Computed values

Mg2TaIr3 (Cmmm)
functional: r2SCAN
reflectivity (450 nm): 47 %
reflectivity (550 nm): 48 %
reflectivity (633 nm): 51 %
reflectivity (650 nm): 51 %

Sr8CaCu4Re3O24 (Pm-3m)
functional: r²SCAN+U
average Bader charge of Sr: 1.65 e
average Bader charge of Ca: 1.56 e
average Bader charge of Cu: 1.28 e
average Bader charge of Re: 3.13 e
average Bader charge of O: -1.22 e